Computed values

Formula & Symmetry & Case & Method & Result \\
\hline
Pr4Sb3Se & P2/c & (10-1) surface & r2SCAN meta-GGA & workfunction 3.44 eV \\
Bi6VO12 & No. 148 & - & r²SCAN+rVV10 & bulk modulus B0 100 GPa \\
Ba3Au3Zn & Cmcm & - & r²SCAN+rVV10 & mean atomic volume 29.8 Å3/atom \\
LiSr2NH2 & No. 62 & - & r2SCAN meta-GGA & calculated Eg^dir 1.85 eV \\